Computed values

Crystal, Symmetry, Functional, Result
Cd2ZnTe2Se, Cmc21, r²SCAN+rVV10, conduction-band effective mass along c 0.10 m_e; conduction-band effective mass along a 0.11 m_e; electron effective mass along the b axis 0.11 m_e
Al5Sb3Se3, Pmm2, r²SCAN+rVV10, conduction-band effective mass along a 0.18 m_e; conduction-band effective mass along c 0.36 m_e; electron effective mass along the b axis 0.49 m_e
AuSO4, P-1, r²SCAN+rVV10, CB effective mass me* at 6° from the a* direction 2.4 m_e; electron effective mass at 7° from the c axis 21 m_e
ZnMn11O16, C222, r²SCAN+U, conduction-band effective mass along c 0.90 m_e; conduction-band effective mass along a 1.1 m_e; electron effective mass along the b axis 5.4 m_e
BaNi4O8, R-3m, r²SCAN+U, in-plane electron effective mass m*ab 2.1 m_e; conduction-band effective mass along c 46 m_e
KAgCoBr4, I-4, r²SCAN+U+rVV10, in-plane electron effective mass m*ab 18 m_e
La8Cu3O16, P-1, r²SCAN, conduction-band effective mass at 6° from the a axis 3.6 m_e; electron m* at 17° relative to [01−1] 4.6 m_e; electron m* at 11° relative to [011] 12 m_e
CaRh2O4, Pnma, r²SCAN, conduction-band effective mass along a 1.1 m_e; conduction-band effective mass along c 1.1 m_e; electron effective mass along the b axis 1.3 m_e
KY2CuBr8, P-1, r²SCAN+rVV10, conduction-band effective mass along c 0.50 m_e; conduction-band effective mass at 4° from the a axis 23 m_e
C16H11F3N2O3, P-1, r²SCAN+rVV10, conduction-band effective mass at 5° from the a axis 11 m_e
Ti3O5, P2/c, r²SCAN+U, effective mass of electrons at an angle of 35° to the normal of the ab plane 3.7 m_e; conduction-band effective mass at 35° from the a axis 4.5 m_e; electron effective mass along the b axis 12 m_e
(NH3)2·H2O, P21/c, r²SCAN+rVV10, electron effective mass along the b axis 0.48 m_e; electron mass transverse to that direction 0.52 m_e
NaPbMoF6, P-31c, r²SCAN+U, in-plane electron effective mass m*ab 1.1 m_e; conduction-band effective mass along c 0.83 m_e
Ni2FeNbO6, R3, r²SCAN+U, in-plane electron effective mass m*ab 43 m_e
Tl2PbHfSe4, C2/c, r²SCAN+rVV10, electron m* at 13° relative to [10−1] 0.23 m_e; electron effective mass along the b axis 0.31 m_e; electron m* at 32° relative to [101] 0.45 m_e
Cs2LiCrH6, P-3m1, r²SCAN, in-plane electron effective mass m*ab 1.5 m_e; conduction-band effective mass along c 0.93 m_e
Na2S3, C2/c, r²SCAN, [101]-direction electron mass 0.37 m_e; electron effective mass along the b axis 3.4 m_e; electron m* at 6° relative to [10−1] 23 m_e
K3ScNp2Te6, C2/m, r²SCAN+rVV10, electron effective mass along the b axis 0.56 m_e; conduction-band effective mass along a 0.64 m_e; conduction-band effective mass normal to the (001) plane 1.0 m_e
CsRb2Ga9, I-4m2, r²SCAN, in-plane electron effective mass m*ab 0.50 m_e; conduction-band effective mass along c 0.57 m_e
MgAs2, P21/c, r²SCAN+rVV10, electron effective mass at 4° from the c axis 0.18 m_e; CB effective mass me* at 4° from the a* direction 0.32 m_e; electron effective mass along the b axis 0.37 m_e
ZnUO4, Cmmm, r²SCAN, conduction-band effective mass along c 7.2 m_e; electron effective mass along the b axis 8.6 m_e; conduction-band effective mass along a 32 m_e
C13H11ClO4, P-1, r²SCAN+rVV10, conduction-band effective mass along a 1.4 m_e; electron effective mass at 4° from the normal to the ac plane 7.7 m_e; effective mass of electrons at an angle of 3° to the normal of the ab plane 27 m_e
Ac2GeAt2, R-3m, r²SCAN+rVV10, in-plane electron effective mass m*ab 0.32 m_e
BiRhO3, C2/m, r²SCAN, electron effective mass along the b axis 0.24 m_e; CB effective mass me* at 6° from the a* direction 1.3 m_e; electron effective mass at 6° from the c axis 4.7 m_e